compound; symmetry; system; functional; result
cubic K2SiCl6; Fm-3m; using the Rb2SiCl6 cell parameters; DFT-PBEsol; static permittivity 10.0
tetragonal CdFe2SiP; I4mm; -; HISS; density of states within about 0.2 eV of the Fermi level 0.504 states/eV per atom
PbBrI; P21/m; -; r2SCAN+rVV10; volume 39.5 Å³ per atom
Zr8Co2NiPt; P422; -; PET-OMat-S (machine-learned potential); "elastic constant C44 28.33 GPa; Poisson's ratio (Hill average) 0.413; longitudinal speed of sound in a polycrystal 4.247 km/s; transverse speed of sound in a polycrystal 1.637 km/s; elastic Debye temperature 207.2 K"